DFT results

We ran r2SCAN on the Lu₂Re₃Al (0001) surface (P6₃/mmc, no. 194) and found that its surface energy σ is 2.0 J/m².
We ran r2SCAN+rVV10 on the LuAg₃Sb₂S₆ (10-11) surface (R-3, no. 148) (remark: may be polar) and found that its surface energy σ is 0.7 J/m².
We ran r2SCAN on the Ta₂₀C₁₉ (010) surface (C2/m, no. 12) and found that its surface energy σ is 1.7 J/m².
We ran r2SCAN on the (110) surface of Mg5TeSe4 (I4/mmm) and found that its surface energy σ is 0.3 J/m².